α-cristobalite SiO2(101) with 4.9 single silanols per nm², N atom (in C8H19MoN2O; bonded to C and Mo) of the adsorbed product of the step O-Mo(NtBu)2(NMe2)* + H2O → O-Mo(NtBu)2(OH)* + HNMe2 (earlier: Mo(NtBu)2(NMe2)2 binds at O-H and loses NMe2 as HNMe2), coverage 0.61 per nm² / HSE06 ΔSCF on r2SCAN+rVV10 geometries (remark: not checked against measurements; the product may have lower forms) / core-level N 1s binding-energy shift (relative to N bonded to C and Mo in gaseous Mo(NtBu)2(NMe2)2): 1.44 eV
beta-Si3N4 [P63/m], C on Si's site next to interstitial H, charge -3, atom: N with 1 C at 1.53 Å and 2 Si at 1.69 to 1.74 Å, 1.5 Å from the defect / HSE06 ΔSCF on r2SCAN geometries (remark: such values missed their lab check) / core-level N 1s binding-energy shift (relative to the same site in the perfect crystal): -1.30 eV / core-level N 1s binding-energy shift (relative to the mean over N's sites in the perfect crystal): -1.60 eV